Computed values

r2SCAN run on AcH(CN2) in #63 finished: conduction-band effective mass along c = 0.73 m0, me* along b = 0.94 m0, electron mass parallel to the a-axis = 1.0 m0